1. CoIn₂SnBi (P3m1): DFT (PBEsol) bulk modulus 58 GPa
2. BaIrZn₃ (I4mm): WC density of states within about 0.2 eV of the Fermi level 0.484 states/eV per atom
3. TaIrRhZn (I4̄m2), uniaxially strained by +1.5% along [001]: PBEsol+DMFT largest lasting moment of a d shell in the paramagnet 0.052 μB, largest instantaneous moment of a d shell 1.190 μB, mass enhancement of the quasiparticles 1.029
4. Sc₂SbS (R3̄m): PET-OMat-S (machine-learned potential) lowest optical phonon at the zone centre (negative if imaginary) 158.6 cm⁻¹
5. CaGa2Se4 (P-42m): DFT-LDA (remark: doubtful) hole mass (harmonic mean over directions) 1.133 m_e
6. YCuSnSeS₂ (Cc): SevenNet-l3i5 (machine-learned potential) volume 22.8 Å³ per atom
7. Mg₄PtPdGe₂ (P6̄m2): r2SCAN+SOC volume 17.7 Å³ per atom
8. SrCa2NAs (P4/mmm): GLLB-SC mean electron mass 0.24 electron masses
9. CdPtH₆ (R3̄): rSCAN (remark: doubtful: it includes the strain energy of another functional's geometry) energy of formation 0.03 eV per atom
10. EuFeCoP2 (I-4m2): MACE-MPA-0 (machine-learned potential) shear modulus (Hill average) 71.72 GPa, Young's modulus (Hill average) 171.2 GPa, elastic constant C11 249.7 GPa, elastic constant C12 57.30 GPa, elastic constant C13 62.86 GPa, elastic constant C33 85.13 GPa
11. AlCoRhNi (Pmmm): DFT (r2SCAN) density of states within about 0.4 eV of the Fermi level 0.679 states/eV per atom, spin polarisation near the Fermi level -53.39 %, largest spin moment on one atom 2.003 μB
12. GeSi4C5 (I-4m2): mBEEF volume 10.5 Å³ per atom
13. ordered Al₀.₂₅Ga₀.₇₅N (P4̄3m): PBE0 calculated band gap 4.32 eV [observed: Al0.25Ga0.75N (alloy, amorphous): optical gap 4.1 eV (film, from transmission cutoff near 300 nm, UV-visible transmission)]
14. BaCa₂Zn (P4/mmm): HISS+SOC volume 39.4 Å³ per atom
15. RbC₂N₂Br (C2/m), ε_biax = -0.75% in the (001) plane: DFT (PBEsol) (remark: without LO-TO splitting) top optical phonon 2139 cm⁻¹
16. TaNbGe₂Si₂ (Amm2): mBEEF volume 15.1 Å³ per atom
17. CrMo (Fd3̄m): DFT (PBEsol) volume 13.3 Å³ per atom
18. Ta₂P₂TeSe (C2): DFT-LDA density of states within about 0.4 eV of the Fermi level 0.444 states/eV per atom
19. ScMnNi₄ (F4̄3m): HSE03 net moment 0.98 μB per atom
20. CoSb2-type IrN₂: hybrid DFT (HSE06) calculated band gap 1.18 eV
21. CdSiN₂ (I4̄2d), pressurized to 10 GPa: vdW-DF volume 11.9 Å³ per atom
22. SrCu (R3̄m): vdW-DF3-opt2 calculated band gap 0.00 eV
23. AlAsO₄ (Cmmm): DFT-LDA (remark: without LO-TO splitting) top optical phonon 828 cm⁻¹
24. ZnInAlS₄ (I4̄): DFT (PBEsol) birefringence (extraordinary less ordinary index) 0.003
25. K₃InI₄ (I4/mmm), uniaxially strained by +1% along [100]: DFT (r2SCAN) mean electronic relative permittivity 3.545, long-wavelength refractive index (mean over directions) 1.883
26. AgIn₂NiSb₂ (F222): r2SCAN+rVV10 density of states within about 0.4 eV of the Fermi level 0.446 states/eV per atom
27. NaAgCl₂ (P4̄m2): DFT (PBEsol) mean electron mass 0.40 electron masses
28. Sn₃Ge₄C (P3m1), uniaxially strained by +1% along [0001]: DFT (PBEsol) (remark: without LO-TO splitting) top optical phonon 554 cm⁻¹
29. Cu₃As (Pm3̄m): SOGGA11 highest zone-centre vibration of the computed cell 322.0 cm⁻¹
30. BeZn₃Se₄ (P4̄3m): r2SCAN+D3(BJ) static permittivity 8.9
31. CuBOSe (Cc): DFT (PBEsol) calculated band gap 0.75 eV
32. Ba₂AsCl (R3̄m), in the unit cell of Ba₂PCl: PBE0@PBE calculated smallest direct gap 2.293 eV